compound & space group & case & functional & remark & result \\
\hline
gas-phase dissociative ionization e⁻ + ZnMe(OMe) → Zn(OMe)⁺ + CH3 + 2 e⁻ & - & - & r2SCAN-D4//ωB97X-D3(BJ) & not checked against measurements & thermochemical reaction threshold ΔE(0 K) 11.50 eV \\
bare Rh(111) & - & Cl atom (bonded to Si; one of 2 alike) of intact adsorbed Si2Cl6, coverage 1.01 per nm² & r2SCAN on r2SCAN+rVV10 geometries & at best metastable, as a reacted form is lower & Q_Bader of Cl (ground state) -0.72 e \\
single Co atom on freestanding 1T-TiS₂ monolayer with one S vacancy in the top S layer & - & relaxed adsorption geometry, approach from above & r2SCAN+rVV10 & this method missed its lab check & signed height from the midplane of the layer, positive above 0.94 angstrom \\
bare Si(100) p(2×2) surface with tilted dimers & - & C atom (bonded to H and 2 C, and to Si of the surface; one of 4 alike) of intact adsorbed benzene, adsorbed at a surface density of 0.85 × 10¹⁴ per cm² & HSE06 ΔSCF on r2SCAN+rVV10 geometries & not checked against measurements & core-level C 1s binding-energy shift (relative to C bonded to H and 2 C in gaseous C6H6) -1.05 eV \\
aqueous-phase reaction between H₂O₂ and Si(OH)₃(SiH₂OH) forming H₂O and Si(OH)₃(OSiH₂OH) & - & in pure water, 1 M undissociated molecules, continuum solvation only & DLPNO-CCSD(T)/CBS//B3LYP-D4 plus ωB97M-V/SMD solvation & checked against only a few measurements & Gibbs free energy of reaction at 25 °C -593.4 kJ mol⁻¹ \\
ferroelectric LiTaO₃ & #161 & La-for-Ta substitution & r²SCAN & - & net atomic charge of La from Bader analysis, defect charge state +4 2.20 e; net atomic charge of La from Bader analysis, defect charge state +2 2.16 e; net atomic charge of La from Bader analysis, defect charge state -2 2.14 e \\
a free-standing (100) film of 6 cation layers cut from antipolar orthorhombic (Pbca) HfO2 & - & indexed on a 10.0 × 5.2 × 5.0 Å cell, with 4 H2O taken up on each face per 26 Å² cell & r2SCAN+rVV10 & not checked against measurements & energy measured from the monoclinic (P21/c) bulk and a reservoir of free H₂O at 0 K -249.8 meV per cation; polymorph energy of the bulk from which the slab was cut, measured from the monoclinic (P21/c) bulk 24.0 meV per cation \\
reaction Hf(N(CH3)2)(NH)* → Hf(N(CH3)2)N* + H* on Hf/N-terminated HfN(100) & - & - & harmonic transition-state theory on r2SCAN+rVV10//rev-vdW-DF2 & the same calculation in rev-vdW-DF2 missed its lab check on barriers; the program warned about an electronic state; the barrier may be too low, as DFT didn't follow the whole path & log10(k1/s⁻¹), forward step, T = 200 °C 1.3; log10(k1/s⁻¹), forward step, T = 300 °C 3.3; log10(k1/s⁻¹), forward step, T = 400 °C 4.7; log10 of the reverse rate constant in s⁻¹ at 300 °C, per site at unit coverages 5.6 \\
Y-doped rutile TiO₂ with 2 Y replacing Ti and 1 O vacancy per 8 formula units & - & single-domain (001) film held at +2% biaxial strain, 0 K, fixed cell, most favorable configuration found, Imm2 (No. 44), ideal rutile coordinate system with a ≤ b & r2SCAN+rVV10 with PBEsol's Born charges and ε∞ & this method missed its lab check; undoped rutile TiO2 comes out much too soft & cross-plane relative permittivity εr from the D–E chord between ±1 MV/cm 39.3; through-thickness polarization induced by a 1 MV/cm field 3.39 μC/cm2; dielectric energy storage density under a field of 1 MV/cm perpendicular to the film 1.69 J/cm³ \\
the aqueous cleavage of the Si-O bond of Si(OH)3-OSiH3 (a cluster model of SiO2) by H3PO4 & - & 3 further explicit waters, etchant at 1 mol/L, associative path & PBE0-D3(BJ)/SMD//B3LYP-D4 & this method missed its lab check; in ωB97M-V/SMD it lies below a neighboring minimum, so is no barrier from that side & Gibbs free energy of the second transition state (H transfer) relative to the separated reactants at 25 °C 62.0 kJ mol⁻¹; Gibbs free energy of TS3 (Si-O bond cleavage) relative to the separated reactants at 25 °C 68.0 kJ mol⁻¹ \\
amorphous Al2O3 with 7.2 OH per nm² & - & reaction O-[C3H9Si]* + Mo(MeCp)(CO)2(NO) → O-Mo(CO)2(NO)* + [C3H9Si]MeCp (Mo(MeCp)(CO)2(NO) = dicarbonyl(methylcyclopentadienyl)(nitrosyl)molybdenum) at a full inhibitor layer of (dimethylamino)trimethylsilane (bound by SiMe3(NMe2) + H* → SiC3H9* + C2H7N; 2.7 per nm²), 1.11 nm² cell, gas at 10 Pa & transition-state theory on HSE06-D3(BJ)//r2SCAN+rVV10 & not checked against measurements; one patch of a glass that a learned potential made; the slab has a lower form; with estimated vibrations & log10 k_fwd (k_fwd in s⁻¹, adsorbed reactant) at 250 °C -20.8 \\
decomposition of chemisorbed or physisorbed AlHCl₂ to surface-bound AlCl₂ and H on Al/Sc-terminated Al₃Sc(111) & - & - & RPBE//rev-vdW-DF2 & - & ETS − EIS, with the adsorbed reactant as initial state 0.05 eV; transition-state energy relative to the gas-phase reactant -0.98 eV \\
Pca2_1 Hf₀.₅Zr₀.₅O₂ (010) slab in vacuum (8 cation layers) & - & P ∥ c, alternating Hf/Zr planes, 2 H₂O(ads)/27 Å² on each face & PBEsol on r2SCAN+rVV10 geometries & not checked against measurements & energy measured from the monoclinic (P21/c) bulk and a reservoir of free H₂O at 0 K 25.3 meV per cation; polymorph energy of the bulk from which the slab was cut, measured from the monoclinic (P21/c) bulk 55.2 meV per cation \\
gaseous RuCl(CO) & - & name: carbonylchlororuthenium & ωB97X-D3(BJ) & a ground state's spin is unsure & zero point energy (ZPE) 0.235 eV; lowest vibrational frequency in the harmonic approximation 28 cm-1; largest harmonic wavenumber 2132 cm-1 \\
amorphous SiO₂ with 4.1×10¹⁴ OH/cm² & - & reaction O-H* + Ru(PhEt)(Et-chd) → O-Ru(PhEt)(Et-chd·H)* (Ru(PhEt)(Et-chd) = (1-ethyl-1,4-cyclohexadiene)(ethylbenzene)ruthenium) at a full inhibitor layer of trimethoxy(propyl)silane (bound by Si(nPr)(OMe)3 + H* → SiC5H13O2* + CH4O; 2.8 per nm²), 10 Pa gas pressure, 1.45 nm² cell & transition-state theory on rev-vdW-DF2//r2SCAN+rVV10 & not checked against measurements; a structure isn't fully relaxed; crowded by its periodic images; from a constrained structure, not a true saddle; one patch of a glass that a learned potential made; the slab has a lower form; with estimated vibrations & log10 k_fwd (k_fwd in s⁻¹, adsorbed reactant) at 250 °C -49.4 \\
gas-phase dissociative ionization e⁻ + BH3(thf) → BH3⁺ + THF + 2 e⁻ & - & thf: tetrahydrofuran & r2SCAN-D4//ωB97X-D3(BJ) & not checked against measurements & thermochemical reaction threshold ΔE(0 K) 12.61 eV \\
gas-phase dissociative electron attachment e⁻ + THF → C4H7O⁻ (SMILES [CH]1CCCO1) + H & - & parent molecule: tetrahydrofuran & r2SCAN-D4//ωB97X-D3(BJ) & not checked against measurements & thermochemical reaction threshold ΔE(0 K) 4.01 eV \\
ZnO & #186 & γ-line for a rigid shift of 1/3[-12-10] on the (10-10) plane, slip between atomic layers 1.83 Å apart, 3% compression along the plane normal, energies as enthalpies at fixed normal stress & r²SCAN & - & length of the slip vector, b 3.236 angstrom \\
the aqueous cleavage of the Si-O bond of Si(OH)F2-OSiH3 (a cluster model of SiO2) by HF2⁻ & - & 4 further explicit waters, etchant at 1 mol/L, associative path & LC-ωPBE-D3(BJ)/SMD//B3LYP-D4 & this method missed its lab check & Δ‡G at 25 °C (greatest increase from the reactants or any preceding local minimum, counting those off the path) 36.2 kJ mol⁻¹; log10 of the pseudo-first-order Eyring rate constant per bond in s⁻¹ at 25 °C and 1 mol/L etchant 6.5 \\
SnO₂ (P42/mnm) heavily doped with Si to 1.7×10²¹ cm⁻³ (6.25% substitution of Sn) & - & non-SOC calculation, ordered array of neutral impurities, host at its undoped r2SCAN lattice constants & r²SCAN & not checked against measurements & electron–dopant coupling strength (RMS matrix element × cell volume, Δk = 0.82 Å⁻¹, 1.90 eV from the CB edge) 40 eV Å³ \\
InAs & #216 & stretched along [110], otherwise unconstrained & PBEsol & - & true stress at 15% elongation 7.46 GPa; true stress at 17.5% elongation 8.02 GPa; true stress at 18.9% elongation 8.06 GPa; true stress at 20% elongation 8.05 GPa; true stress at 21.2% elongation 7.85 GPa; true stress at 22.5% elongation 7.20 GPa \\
GaP & P63mc & slip by [0001] on (10-10), between atomic planes 2.22 Å apart & HSE06 on r2SCAN geometries & not checked against measurements; the cell has little or no gap & unstable SFE with out-of-plane relaxation only 1975 mJ/m² \\
single Mn adatom at a densely packed step edge of Cu(100) & - & - & PBEsol & the same calculation in r2SCAN+rVV10 missed its lab check on barriers & upper-terrace diffusion barrier (hopping) 0.514 eV; diffusion barrier for hopping along the lower step edge 0.328 eV; step-descent barrier by hopping, from the upper step edge 0.846 eV; step-edge (Ehrlich–Schwoebel) barrier for interlayer hopping, descent saddle minus terrace saddle 0.446 eV; Eex for descent of the step (from the upper edge) 0.530 eV; Ehrlich–Schwöbel barrier via atomic exchange (saddle-point energy at the step minus that on the terrace) 0.131 eV \\
atomic N adsorbed on bare Ti(0001) & - & coverage 0.84 per nm² & RPBE & the same calculation in r2SCAN+rVV10 missed its lab check; the slab's magnetism is unchecked & energy of adsorption, negative when adsorption is favorable -7.64 eV; E(adsorbate/surface) − E(surface) − ½E(N₂) -2.58 eV \\